DFT results

Compound	Space group	Case	Theory	Heat of formation [eV per atom]
In3NiO6	Ibca	-	r2SCAN+U	-1.63
SnSrSb2	C2/m	non-spin-polarized	r2SCAN	-0.60